formula & system & method & remark & result \\
\hline
amorphous SiO2 surface bearing 4.1 OH groups per nm² & reaction [C7H18NO2Si]* + Ru(tmm)(CO)3 → [C7H18NO2Si]Ru(tmm)(CO)2* + CO (Ru(tmm)(CO)3 = tricarbonyl(trimethylenemethane)ruthenium) at a full inhibitor layer of (3-aminopropyl)triethoxysilane (bound by APTES + H* → SiC7H18NO2* + C2H6O; 1.4 per nm²), 1.45 nm² cell & optB88-vdW//r2SCAN+rVV10 & not checked against measurements; an unconfirmed saddle; one patch of a glass that a learned potential made; other bonds change too; the slab has a lower form & energy of the transition state with respect to the separated reactants 0.71 eV; energy barrier with respect to the adsorbed state 1.54 eV \\
amorphous Al2O3 surface bearing 7.2 OH groups per nm² & reaction HexSH → C6H13S* + H* (by S-H scission; HexSH = hexanethiol), 1.11 nm² cell & ωB97M-V//r2SCAN+rVV10 & r2SCAN+rVV10 missed its lab check on barriers; one patch of a glass that a learned potential made; the slab has a lower form & energy of the transition state with respect to the separated reactants -0.28 eV \\
amorphous Si3N4 with 4.3 NH2 and 4.3 NH per nm² & reaction Mo(CO)6 → Mo(CO)5* + CO at a full inhibitor layer of HCOOH (bound by HCOOH + NH2* → CHO2* + NH3; 4.3 per nm²), less one molecule per cell,, 1.16 nm² cell & ωB97M-V//r2SCAN+rVV10 & not checked against measurements; its edge-sharing tetrahedra may be unusually reactive; one patch of a glass that a learned potential made; the slab has a lower form & energy of the transition state with respect to the separated reactants 0.65 eV; energy barrier with respect to the adsorbed state 1.37 eV; inhibitor-induced shift in transition-state energy (inhibited minus uninhibited surface, each at its best site) 0.08 eV; ΔE, separated reactants → adsorbed products -0.14 eV; net reaction energy with reactants and products at infinite separation 0.13 eV \\
amorphous HfO2 surface bearing 6.7 OH groups per nm² & reaction O-H* + HfI4 → O-HfI3* + HI at a full inhibitor layer of butylphosphonic acid (bound by BuPO3H2 + OH* → PC4H10O3* + H2O; 3.3 per nm²), less one molecule per cell,, 1.19 nm² cell & ωB97M-V//r2SCAN+rVV10 & not checked against measurements; from a constrained structure, not a true saddle; one patch of a glass that a learned potential made; the products lie above the transition state & energy of the transition state with respect to the separated reactants -0.79 eV; inhibitor-induced shift in transition-state energy (inhibited minus uninhibited surface, each at its best site) 1.47 eV \\
clean ruthenium (0001) surface & reaction HfCp(NMe2)3 → C11H22HfN3* + H* (by C-H scission; HfCp(NMe2)3 = (cyclopentadienyl)tris(dimethylamido)hafnium) at a full inhibitor layer of (dimethylamino)trimethylsilane (bound by SiMe3(NMe2) → SiC5H14N* + ½ H2; 1.9 per nm²), 1.57 nm² cell & optB88-vdW//r2SCAN+rVV10 & not checked against measurements; an unconfirmed saddle; the inhibitors move aside, over an unknown barrier & energy of the transition state with respect to the separated reactants 0.32 eV; energy barrier with respect to the adsorbed state 0.87 eV; inhibitor-induced shift in transition-state energy (inhibited minus uninhibited surface, each at its best site) 2.49 eV \\
clean copper (111) surface & reaction Hf(NMe2)4 → C8H23HfN4* + H* (by C-H scission; Hf(NMe2)4 = tetrakis(dimethylamido)hafnium) at a full inhibitor layer of methanethiol (bound by MeSH → CH3S* + ½ H2; 6.1 per nm²), less one molecule per cell,, 1.48 nm² cell & r2SCAN+rVV10 & not checked against measurements; the inhibitors move aside, over an unknown barrier & energy of the transition state with respect to the separated reactants 0.07 eV; energy barrier with respect to the adsorbed state 0.86 eV \\
clean tungsten (110) surface & reaction MoCl5 → MoCl4* + Cl* at a full inhibitor layer of C6H6 (bound by C6H6 → C6H5* + ½ H2; 2.7 per nm²), less one molecule per cell,, 1.48 nm² cell & rev-vdW-DF2//r2SCAN+rVV10 & not checked against measurements; from a constrained structure, not a true saddle & energy of the transition state with respect to the separated reactants -5.15 eV; inhibitor-induced shift in transition-state energy (inhibited minus uninhibited surface, each at its best site) 0.99 eV \\
clean molybdenum (110) surface & reaction Ru(tmm)(CO)3 → Ru(tmm)(CO)3* (between the inhibitors; Ru(tmm)(CO)3 = tricarbonyl(trimethylenemethane)ruthenium) at a full inhibitor layer of bis(dimethylamino)dimethylsilane (bound by SiMe2(NMe2)2 → SiC6H17N2* + ½ H2; 2.0 per nm²), 1.54 nm² cell & r2SCAN+rVV10 & not checked against measurements; the inhibitors move aside, over an unknown barrier; the top may be a constrained point on the way into the layer & energy of the transition state with respect to the separated reactants -0.14 eV; energy barrier with respect to the adsorbed state 0.34 eV \\
bare TiN(100) slab & reaction [C2F3O2]* + MoCl5 → Cl* + [C2F3O2]MoCl4* at a full inhibitor layer of CF3COOH (bound by CF3COOH → C2O2F3* + ½ H2; 5.6 per nm²), less one molecule per cell,, 1.78 nm² cell & optB88-vdW//r2SCAN+rVV10 & not checked against measurements; from a constrained structure, not a true saddle & energy of the transition state with respect to the separated reactants 1.47 eV; energy barrier with respect to the adsorbed state 2.09 eV \\